Calculated properties

Crystal	System	Functional	Remark	ΔE_sol per Be, B4 BeO → m-HfO2 [eV per Be]	ΔE_vac(doped) − ΔE_vac(undoped) with ΔE_vac taken as dopant-side face minus far face [eV]
substrate-free HfO2 film with a thickness of 6 cation layers, cut parallel to the (100) plane of the polar Pca21 crystal	polar axis c, 1×2 cell, bare, doped with 1 Be for Hf and 1 O vacancy per 51 Å² cell, dopants in the outermost cation layer	LDA on r²SCAN+rVV10 geometries	not checked against measurements; the doped film is only metastable	0.212	0.03
substrate-free Hf0.5Zr0.5O2 film 6 cation layers thick, cut parallel to the (-111) plane of the monoclinic P21/c crystal	Hf and Zr in alternate planes, bare, doped with 1 Be for Hf and 1 O vacancy per 44 Å² cell, dopants in the second cation layer	r²SCAN+rVV10	not checked against measurements; includes a move of the O vacancy to the surface	2.577	-0.27